According to HSE06, a (001)-oriented monoclinic HfCu₂SSe₂ surface (C2/m, monoclinic) (film thickness 6.6 Å) has a surface energy per unit area of 0.3 J/m2.
At the LDA level, a (0001)-oriented hexagonal Cr-Ir compound CrIr₃ surface (P6₃/mmc, hexagonal) (film thickness 8.5 Å) (remark: doubtful: it includes the strain energy of another functional's geometry) shows a surface energy per unit area of 3.1 J/m2.